Simulation summary

Compound	Space group	System	Functional	Remark	Work function [eV]
Co3PtNi3	P63/m	(0001) surface, 6.1 Å film	r2SCAN	-	5.02
MnFeAs (10-10) surface	P-62m	16.1-Å-thick slab	r2SCAN	-	4.23
TaMoS2Te2	-	Nb-on-Ta substitution in a sheet, 1/6 substitution	PBEsol	doubtful	4.88
LuZn2 (110) surface	Imma	3.7-Å-thick slab	HSE06	-	3.45
HfNbTi2O8 (100) surface	Cmmm	9.9-Å-thick slab	PBEsol	-	4.37
HgPF6Br	-	In-on-Hg substitution in a sheet, 25% In-doped	PBEsol	doubtful	7.52
WMo4Ge10 (001) surface	Fmmm	11.7-Å-thick slab	HSEsol	-	4.30
In4Bi (010) surface	C2/m	9.4-Å-thick slab	PBEsol	-	3.97
SnTe5 (100) surface	P2/m	21.9-Å-thick slab	LDA	-	5.32
MoGeSi (100) surface	P4/nmm	8.5-Å-thick slab	LDA	-	4.96
HfWTi2O8	-	(100) thin film, ~10 Å slab cut parallel to {100} of the tetragonal parent structure, with S occupying the outermost O sites	PBEsol	-	5.51
TlNiO3	Pnma	(001) surface, 5.2 Å film	PBEsol	-	5.66
SrNi2Ga2	-	(001) film, about 9 Å thick (on the ordered crystal's own axes), with Rh for the outermost Ni	HSE06	-	3.42
Au2Al (001) surface	Pnma	4.4-Å-thick slab	r2SCAN+SOC	-	4.81
Co3Ni (100) surface	Pmmn	4.0-Å-thick slab	HSE12s	-	4.28
Ru2Ir3Co2 (100) surface	C2/m	8.7-Å-thick slab	r2SCAN	-	4.78